1. cubic diamond (carbon), (111)-oriented surface, 4.1 Å film, hydrogen-capped: DFT (LDA) valence band maximum below the vacuum level 4.33 eV
2. Al2SeS (space group Pmn21), (100) surface, 9.4 Å film: PBE0@PBE calculated direct gap E_g,dir 2.660 eV
3. PtS4Sn (space group P2/m), 2D form, 1 layer: DFT (LDA) valence band maximum below the vacuum level 6.25 eV
4. (11-20) ordered TiPtGe0.5Si0.5 surface (space group R3m), 8.3 Å film: DFT-PBEsol valence band maximum below the vacuum level 4.28 eV
5. (10-10) wurtzite cadmium(II) telluride surface, 11.9 Å film: DFT-PBEsol surface energy 0.24 J/m²
6. ordered GaTe0.25Se0.5S0.25 (space group P3m1): HSE06@PBE calculated widest band gap in the vicinity of the Fermi level 1.253 eV, calculated occupied-unoccupied gap 1.253 eV
7. Se4SnTa (space group P2/m), 2D form, 2 layers: DFT (LDA) electronic DOS in a window of about ±0.2 eV centered on the Fermi energy 0.410 states/eV per atom
8. TiNbRu2 (space group P4/mmm), neutral Ti vacancy, 32-atom cell, from the pure elements: PET-OMAD-S (machine-learned potential) defect formation energy 2.50 eV
9. Ag4La3Li (space group Im-3m): DFT-PBEsol ρ 7.210 g/cm3, mean nearest-neighbor separation 3.174 angstrom, lattice parameter a 7.330 angstrom, average distance from Li to its 8 nearest neighbors 3.174 angstrom, average distance from La to its 8 nearest neighbors 3.174 angstrom
10. HfO4Zn2 (space group I4_1/amd), oxygen-site phosphorus, 1 in 16: DFT-PBEsol (remark: doubtful) c-axis lattice parameter 8.741 angstrom
11. PtS (platinous sulfide), film with its surfaces parallel to the (101) planes, about 9 Å thick: optB88-vdW calculated VBM–CBM gap 0.33 eV
12. (11-20) GeSi2 surface (space group P3m1), 3.9 Å film, hydrogen-capped: DFT-r2SCAN CBM depth below vacuum 2.78 eV
13. (101) ordered Ba0.5Sr0.5Cl2 surface (space group P4/mmm), 4.1 Å film: DFT-PBE CBM depth below vacuum 2.04 eV
14. Zn2SSe (space group R3m): CHGNet 0.3.0 (machine-learned potential) mean atomic volume 21.8 Å^3/atom
15. CuInTe2 (space group I-42d), (110) surface, 4.5 Å film: DFT-PBEsol (remark: doubtful: it includes the strain energy of another functional's geometry) surface energy 0.39 J/m²
16. ZnS (zinc monosulfide) (space group P4_2/mnm), (001)-oriented surface, 15.2 Å film: HSE06@PBE calculated VBM–CBM gap 3.53 eV [measured: bulk ZnS (β, F-43m): band gap = 3.66 eV]